Simulation summary

In5P2As3 (Imm2), +1% biaxial strain in the (010) plane by r2SCAN -> energy relative to the unstrained cell 2.084 meV/atom, mean in-plane stress, positive in tension 1.202 GPa
wurtzite GaN (P63mc), -2% uniaxial strain along [0001] by PBEsol -> energy relative to the unstrained cell 5.000 meV/atom, uniaxial stress, positive in tension -6.991 GPa
W3S5Se, sheet, +2.25% uniaxial strain along a shortest lattice vector, other dimensions held by PET-OMAD-S (machine-learned potential) -> energy relative to the unstrained cell 5.903 meV/atom, uniaxial stress, positive in tension 2.933 N/m
Cd4S3Te (Amm2, No. 38), (010) plane strained biaxially by +3% by PBE (remark: doubtful) -> energy relative to the unstrained cell 11.12 meV/atom
Ni2Pd3PtFe2 (Amm2, No. 38), under uniaxial strain of +2.4% in the [010] direction by EAM (force field) -> energy relative to the unstrained cell 2.103 meV/atom, uniaxial stress, positive in tension 2.228 GPa
LiRuIn2 (Fm-3m), +1.5% biaxial strain in the (110) plane by SevenNet-0 (machine-learned potential) -> energy relative to the unstrained cell 2.543 meV/atom, mean in-plane stress, positive in tension 1.487 GPa
nisbite (nickel diantimonide), (010) plane strained biaxially by -1.6% by PET-MAD-S 1.6 (machine-learned potential) -> energy relative to the unstrained cell 5.583 meV/atom, mean in-plane stress, positive in tension -2.665 GPa
tetragonal lanthanum niobate, (001) plane strained biaxially by -1% by PBE -> energy relative to the unstrained cell 2.282 meV/atom, mean in-plane stress, positive in tension -2.359 GPa